First-principles data

- orthorhombic In<sub>6</sub>P<sub>4</sub>SbAs in C222, orthorhombic: PET-OMAD-S (machine-learned potential) θ<sub>D</sub> from elastic constants 249.5 K